{"formula": "an O vacancy with added NH near the interface of amorphous SiO2 on amorphous InGaZnO4", "case": "5.6 Å into the amorphous SiO2 from interface 1", "xc": "HSE", "remark": "one site in one model", "total spin magnetization in charge state +1 [μB]": 1, "maximum Hirshfeld spin moment on a single atom (N), charge state +1 [μB]": 0.81}
{"formula": "oxygen interstitial near the heterointerface of an amorphous HfO₂ film on amorphous InGaZnO₄", "case": "1.4 Å inside a-InGaZnO₄ from interface 1, coordinated by 1 O (q = +2) or by 1 Ga and 3 Zn (q = -2)", "xc": "HSE", "remark": "one site in one model; the defect moves or rebonds away from this site", "total spin magnetization in charge state +2 [μB]": 2, "shortest bond length of the O atom, to O, charge state +2 [Å]": 1.191, "partial charge of the oxygen atom from intrinsic atomic orbitals, charge state +2 [e]": 0.00, "maximum Hirshfeld spin moment on a single atom (O), charge state +2 [μB]": 1.03}
{"formula": "Ge dangling bond (backed by two Ge and one O) with P in place of the Ge near the interface of HfO2 on Ge(001)", "case": "in the germanium layer, 0.3 Å away from interface 2 with HfO₂, bottom (001) face", "xc": "HSE", "remark": "one site in one model", "total spin magnetization in charge state -2 [μB]": 0.00, "shortest bond length of the P atom, to Ge, charge state -2 [Å]": 2.275, "partial charge of the phosphorus atom from intrinsic atomic orbitals, charge state -2 [e]": -0.32}
{"formula": "oxygen vacancy (V_O) close to the interface between amorphous Al₂O₃ and amorphous InGa₃Zn₂O₈", "case": "a-InGa₃Zn₂O₈ side, 6.3 Å from interface 1, local coordination 1 Ga + 2 In + 1 Zn", "xc": "HSE", "remark": "one site in one model", "total spin magnetization in charge state +2 [μB]": 0.00, "shortest Ga-Zn distance across the vacancy in charge state +2 [Å]": 3.07}
{"formula": "interstitial H near the interface of HfO2 on In-terminated InP(001)", "case": "0.1 Å into the amorphous HfO2 from interface 2, the lower cation-terminated (001) face of InP against HfO2, bonded to 1 O at charge +1, bonded to 1 O at charge -1", "xc": "HSE", "remark": "one site in one model", "total spin magnetization in charge state +1 [μB]": 0.00, "shortest bond length of the H atom, to O, charge state +1 [Å]": 0.966, "partial charge of the hydrogen atom from intrinsic atomic orbitals, charge state +1 [e]": 0.37}
{"formula": "intralayer interstitial Cr in free-standing monolayer MoSe₂ (2H phase)", "xc": "HSE", "remark": "the same atoms are lower as another defect; such sites, shapes and spins missed their lab check", "total magnetic moment (spin only) in charge state 0 [μB]": 2, "nearest-neighbor distance of the Cr atom (to Mo) in the 0 charge state [Å]": 2.31, "Bader charge on Cr (q = 0) [e]": 0.81, "total magnetic moment (spin only) in charge state -1 [μB]": 3, "nearest-neighbor distance of the Cr atom (to Mo) in the -1 charge state [Å]": 2.33, "Bader charge on Cr (q = -1) [e]": 0.77}
{"formula": "Hf-substitutional Si in freestanding ML 1T-HfS₂", "xc": "HSE", "remark": "such sites, shapes and spins missed their lab check", "total magnetic moment (spin only) in charge state -2 [μB]": 0.0, "nearest-neighbor distance of the Si atom (to S) in the -2 charge state [Å]": 2.43, "Bader charge on Si (q = -2) [e]": 1.68}
{"formula": "interstitial H near the interface of nitrided SiO2 on 4H-SiC(11-20)", "case": "host a-SiO₂, depth from interface 2: 1.5 Å, bonded neighbors: 1 N at q = +1, 1 Si at q = -1", "xc": "HSE", "remark": "one site in one model; the defect moves or rebonds away from this site", "total spin magnetization in charge state 0 [μB]": 1, "shortest bond length of the H atom, to H, charge state 0 [Å]": 0.753, "partial charge of the hydrogen atom from intrinsic atomic orbitals, charge state 0 [e]": 0.00, "maximum Hirshfeld spin moment on a single atom (Si), charge state 0 [μB]": 0.51}
{"formula": "Zn at the Sn site of monolayer SnS in its puckered, phosphorene-type phase (free-standing)", "xc": "HSE", "remark": "such sites, shapes and spins missed their lab check", "total magnetic moment (spin only) in charge state -2 [μB]": 0.0, "nearest-neighbor distance of the Zn atom (to S) in the -2 charge state [Å]": 2.31, "Bader charge on Zn (q = -2) [e]": 0.95}
{"formula": "vanadium on Mo's site beside an adatom of H in free-standing monolayer 2H-MoTe2", "xc": "HSE", "remark": "the same atoms are lower as another defect; may be a broken-symmetry spin state; such sites, shapes and spins missed their lab check", "total magnetic moment (spin only) in charge state 0 [μB]": 0.0, "total magnetic moment (spin only) in charge state -1 [μB]": 1, "total magnetic moment (spin only) in charge state -2 [μB]": 2}
{"formula": "N-decorated O vacancy near the interface of amorphous HfO₂ on amorphous InGaZn₄O₇", "case": "6.7 Å into the a-InGaZn₄O₇ from interface 1", "xc": "HSE", "remark": "one site in one model", "total spin magnetization in charge state +3 [μB]": 2, "shortest bond length of the N atom, to O, charge state +3 [Å]": 1.234, "partial charge of the nitrogen atom from intrinsic atomic orbitals, charge state +3 [e]": -0.20, "maximum Hirshfeld spin moment on a single atom (N), charge state +3 [μB]": 0.93}
{"formula": "Ta on W's site beside O on Se's site in free-standing monolayer 2H-WSe2", "xc": "HSE", "remark": "such sites, shapes and spins missed their lab check", "total magnetic moment (spin only) in charge state +1 [μB]": 0.0, "nearest-neighbor distance of the Ta atom (to O) in the +1 charge state [Å]": 2.00, "Bader charge on Ta (q = +1) [e]": 1.85, "nearest-neighbor distance of the O atom (to Ta) in the +1 charge state [Å]": 2.00, "Bader charge on O (q = +1) [e]": -1.20, "total magnetic moment (spin only) in charge state 0 [μB]": 1}
{"formula": "S-decorated O vacancy near the interface of amorphous Al₂O₃ on amorphous InGaZn₄O₇", "case": "0.1 Å into the a-Al₂O₃ from interface 1", "xc": "HSE", "remark": "one site in one model; the defect moves or rebonds away from this site; its depth differs with its charge", "total spin magnetization in charge state +4 [μB]": 0.00, "shortest bond length of the S atom, to O, charge state +4 [Å]": 1.602, "partial charge of the sulfur atom from intrinsic atomic orbitals, charge state +4 [e]": 0.73}
{"formula": "interstitial O near the interface of amorphous HfO2 on amorphous In3GaZn2O8", "case": "5.9 Å into the amorphous HfO2 from interface 1, bonded to 2 Hf + 1 O at charge +2, bonded to 3 Hf at charge -2", "xc": "HSE", "remark": "one site in one model", "total spin magnetization in charge state -1 [μB]": 1, "shortest bond length of the O atom, to Hf, charge state -1 [Å]": 2.038, "partial charge of the oxygen atom from intrinsic atomic orbitals, charge state -1 [e]": -0.63, "maximum Hirshfeld spin moment on a single atom (O), charge state -1 [μB]": 0.57}
{"formula": "nitrogen vacancy (V_N) in the vicinity of the Si₃N₄/Si(001) interface", "case": "layer: amorphous Si₃N₄, distance from interface 1: 2.1 Å, bonded atoms: 3 Si", "xc": "HSE", "remark": "one site in one model", "total spin magnetization in charge state -1 [μB]": 0.00, "shortest Si-Si distance across the vacancy in charge state -1 [Å]": 2.65}
{"formula": "interstitial O near the interfaces of the HfO₂/SiO₂ stack on Si(110)", "case": "0.7 Å into the amorphous SiO2 from interface 3, the second interface of SiO2 with HfO2, bonded to 1 Hf + 1 O at charge 0, bonded to 3 Hf at charge -2", "xc": "HSE", "remark": "one site in one model", "total spin magnetization in charge state 0 [μB]": 0.00, "shortest bond length of the O atom, to O, charge state 0 [Å]": 1.462, "partial charge of the oxygen atom from intrinsic atomic orbitals, charge state 0 [e]": -0.45}
{"formula": "a Si vacancy near the interface of SiO2 on Si(001) (model 3)", "case": "2.0 Å into the Si from interface 2, at a site bonded to 4 Si", "xc": "HSE", "remark": "one site in one model", "total spin magnetization in charge state +1 [μB]": 1, "shortest Si-Si distance across the vacancy in charge state +1 [Å]": 2.90, "maximum Hirshfeld spin moment on a single atom (Si), charge state +1 [μB]": 0.44}
{"formula": "interstitial H near the interface of SiO2 on Si0.75Ge0.25(001) strained to Si", "case": "3.9 Å into the Si0.75Ge0.25 from interface 2, bonded to 2 Si at charge +1, bonded to 1 Si at charge -1", "xc": "HSE", "remark": "one site in one model", "total spin magnetization in charge state +1 [μB]": 0.00, "shortest bond length of the H atom, to Si, charge state +1 [Å]": 1.591, "partial charge of the hydrogen atom from intrinsic atomic orbitals, charge state +1 [e]": -0.14}
{"formula": "one Se atom on free-standing graphene with a six-atom hole (one ring) whose 6 rim atoms are replaced by N", "case": "at its deepest site", "xc": "HSE06-D3(BJ) on r²SCAN+rVV10 geometries", "remark": "the spin state depends on the k-mesh", "total spin moment Ms [μB]": 0.00}
{"formula": "Mo on Hf's site in free-standing monolayer 1T-HfSe2", "xc": "HSE", "remark": "such sites, shapes and spins missed their lab check", "total magnetic moment (spin only) in charge state +2 [μB]": 0.0, "nearest-neighbor distance of the Mo atom (to Se) in the +2 charge state [Å]": 2.38, "Bader charge on Mo (q = +2) [e]": 1.39, "total magnetic moment (spin only) in charge state -1 [μB]": 3, "nearest-neighbor distance of the Mo atom (to Se) in the -1 charge state [Å]": 2.66, "Bader charge on Mo (q = -1) [e]": 1.21}
{"formula": "As on Ga's site near the interface of Al2O3 on As-terminated In0.5Ga0.5As(001)", "case": "8.4 Å into the In0.5Ga0.5As from interface 2, the lower As-terminated (001) face of In0.5Ga0.5As against Al2O3, at a site bonded to 4 As", "xc": "HSE", "remark": "one site in one model", "total spin magnetization in charge state 0 [μB]": 0.00, "shortest bond length of the As atom, to As, charge state 0 [Å]": 2.558, "partial charge of the arsenic atom from intrinsic atomic orbitals, charge state 0 [e]": 0.21}
{"formula": "Y on Mo's site in free-standing monolayer 2H-MoS2", "xc": "HSE", "remark": "may be a broken-symmetry spin state; such sites, shapes and spins missed their lab check", "total magnetic moment (spin only) in charge state 0 [μB]": 1, "total magnetic moment (spin only) in charge state -1 [μB]": 0.0}
{"formula": "N vacancy with added F near the interface of pseudomorphic Al0.25Ga0.75N on GaN(0001)", "case": "1.6 Å deep in GaN, interface 1, Ga-face (0001) GaN/Al₀.₂₅Ga₀.₇₅N", "xc": "HSE", "remark": "one site in one model", "total spin magnetization in charge state +2 [μB]": 0.00, "shortest bond length of the F atom, to Ga, charge state +2 [Å]": 2.185, "partial charge of the fluorine atom from intrinsic atomic orbitals, charge state +2 [e]": -0.44}
{"formula": "near-interfacial H_i defect in the Al₂O₃-on-4H-SiC(0001) structure", "case": "4.9 Å into the amorphous Al2O3 from interface 1, the Si face, (0001), of 4H-SiC against Al2O3, bonded to 1 O at charge +1, bonded to 2 Al at charge -1", "xc": "HSE", "remark": "one site in one model", "total spin magnetization in charge state 0 [μB]": 1, "partial charge of the hydrogen atom from intrinsic atomic orbitals, charge state 0 [e]": 0.06, "maximum Hirshfeld spin moment on a single atom (H), charge state 0 [μB]": 0.54}
{"formula": "an O vacancy with added Cl near the interface of amorphous HfO2 on amorphous In2O3", "case": "6.5 Å into the amorphous In2O3 from interface 1", "xc": "HSE", "remark": "one site in one model", "total spin magnetization in charge state +1 [μB]": 0.00, "shortest bond length of the Cl atom, to In, charge state +1 [Å]": 2.566, "partial charge of the chlorine atom from intrinsic atomic orbitals, charge state +1 [e]": -0.16}
{"formula": "V_O near the interface of orthorhombic Hf₀.₅Zr₀.₅O₂ with its (100) face on amorphous SiO₂", "case": "layer: amorphous SiO₂, distance from interface 2: 2.1 Å, bonded atoms: 2 Si", "xc": "HSE", "remark": "one site in one model", "total spin magnetization in charge state +2 [μB]": 0.00, "shortest Si-Si distance across the vacancy in charge state +2 [Å]": 3.93}
{"formula": "near-interface H interstitial in HfO₂/Si(001)", "case": "3.7 Å into the Si from interface 1, the upper (001) face of Si against HfO₂, bonded to 2 Si at charge +1, bonded to 1 Si at charge -1", "xc": "HSE", "remark": "one site in one model; its depth differs with its charge", "total spin magnetization in charge state -1 [μB]": 0.00, "shortest bond length of the H atom, to Si, charge state -1 [Å]": 1.695, "partial charge of the hydrogen atom from intrinsic atomic orbitals, charge state -1 [e]": -0.24}
{"formula": "Cd on Sn's site in free-standing monolayer 1T-SnSe2", "xc": "HSE", "remark": "such sites, shapes and spins missed their lab check", "total magnetic moment (spin only) in charge state +2 [μB]": 0.0, "nearest-neighbor distance of the Cd atom (to Se) in the +2 charge state [Å]": 2.57, "Bader charge on Cd (q = +2) [e]": 0.78, "total magnetic moment (spin only) in charge state +1 [μB]": 1, "nearest-neighbor distance of the Cd atom (to Se) in the +1 charge state [Å]": 2.59, "Bader charge on Cd (q = +1) [e]": 0.77}
{"formula": "F-decorated •Si≡Si_3 center in the near-interface region of a Si₂N₂O/Si(001) stack", "case": "1.0 angstroms inside the silicon from interface 2", "xc": "HSE", "remark": "one site in one model", "total spin magnetization in charge state 0 [μB]": 0.00, "shortest bond length of the F atom, to Si, charge state 0 [Å]": 1.61, "partial charge of the fluorine atom from intrinsic atomic orbitals, charge state 0 [e]": -0.53}
{"formula": "one xenon atom on defect-free free-standing hexagonal bilayer SiO₂", "case": "in its well within the opening", "xc": "r²SCAN+rVV10", "total spin moment Ms [μB]": 0.00}
{"formula": "hydrogen interstitial near the heterointerface of an amorphous HfO₂ film on amorphous InGa₃Zn₂O₈", "case": "host a-HfO₂, depth from interface 2: 6.0 Å, bonded neighbors: 1 O at q = +1, 2 Hf at q = -1", "xc": "HSE", "remark": "one site in one model", "total spin magnetization in charge state 0 [μB]": 1, "shortest bond length of the H atom, to Hf, charge state 0 [Å]": 2.309, "partial charge of the hydrogen atom from intrinsic atomic orbitals, charge state 0 [e]": 0.02, "maximum Hirshfeld spin moment on a single atom (H), charge state 0 [μB]": 0.41}
{"formula": "hydrogen interstitial near the heterointerface of an amorphous Al₂O₃ film on amorphous In₃GaZn₂O₈", "case": "host a-Al₂O₃, depth from interface 2: 0.2 Å, bonded neighbors: 1 O at q = +1, 1 Ga at q = -1", "xc": "HSE", "remark": "one site in one model; the H stays a proton, with its electrons on the stack's own atoms", "total spin magnetization in charge state 0 [μB]": 1, "shortest bond length of the H atom, to O, charge state 0 [Å]": 0.985, "partial charge of the hydrogen atom from intrinsic atomic orbitals, charge state 0 [e]": 0.33, "maximum Hirshfeld spin moment on a single atom (Ga), charge state 0 [μB]": 0.40}